DFT results

Ca2O7V2 (C2/m, no. 12), point defect N_O, Wyckoff position 2c at (0, 0, 0.5) by r2SCAN with HSE06 band edges -> no. of unpaired electrons for defect charge +3 0.00, no. of unpaired electrons for defect charge +2 1, no. of unpaired electrons for defect charge +1 0.00, no. of unpaired electrons for defect charge -1 0.00
BaSe3 (P-421m, no. 113), point defect Sb_Se, Wyckoff position 2c at (0, 0.5, 0.17) by r2SCAN+rVV10 with HSE06 band edges -> no. of unpaired electrons for defect charge +1 0.00, no. of unpaired electrons for defect charge 0 1, no. of unpaired electrons for defect charge -1 0.00
N2O3Zr3 (Cm, no. 8), point defect V_Zr, Wyckoff site 2a, x = 0, y = 0, z = 0 by r2SCAN with HSE06 band edges -> no. of unpaired electrons for defect charge +2 0.00, no. of unpaired electrons for defect charge +1 1, no. of unpaired electrons for defect charge 0 0.00, no. of unpaired electrons for defect charge -4 0.00
GePtSe (Pca21, no. 29), point defect N_Se by r2SCAN with HSE06 band edges -> no. of unpaired electrons for defect charge 0 1, no. of unpaired electrons for defect charge -1 0.00
Hf3N2O3 (Cm, no. 8), point defect Hf_i by r2SCAN with HSE06 band edges -> no. of unpaired electrons for defect charge -2 0.00
Ag2Mo2O7 (P-1), interstitial Ag by r2SCAN with HSE06 band edges (remark: further charges may be stable) -> no. of unpaired electrons for defect charge +1 0.00, no. of unpaired electrons for defect charge 0 1
BaGaHSn (P3m1, no. 156), point defect V_H by r2SCAN with HSE06 band edges -> no. of unpaired electrons for defect charge +1 0.00, no. of unpaired electrons for defect charge 0 1, no. of unpaired electrons for defect charge -1 0.00
CuGeS7Y3 (P63, no. 173), point defect N_S, Wyckoff position 2b at (1/3, 2/3, 0.79) by r2SCAN with HSE06 band edges (remark: further charges may be stable) -> no. of unpaired electrons for defect charge 0 1, no. of unpaired electrons for defect charge -1 0.00
Al2O7Sb2Sr (R32, no. 155), point defect Si_Al by r2SCAN with HSE06 band edges -> no. of unpaired electrons for defect charge +1 0.00, no. of unpaired electrons for defect charge 0 1, no. of unpaired electrons for defect charge -1 0.00
MgP2Si (Pna21, no. 33), point defect Li_Mg by r2SCAN with HSE06 band edges (remark: further charges may be stable) -> no. of unpaired electrons for defect charge 0 1, no. of unpaired electrons for defect charge -1 0.00
RbGaCr2O8 (C2/m), Cr on Ga's site by r2SCAN with HSE06 band edges (remark: further charges may be stable) -> no. of unpaired electrons for defect charge +2 1, no. of unpaired electrons for defect charge +1 2, no. of unpaired electrons for defect charge 0 3
LiNbO3-type O3TiZn, point defect Al_Ti by r2SCAN with HSE06 band edges (remark: further charges may be stable) -> no. of unpaired electrons for defect charge +1 0.00, no. of unpaired electrons for defect charge 0 1, no. of unpaired electrons for defect charge -1 0.00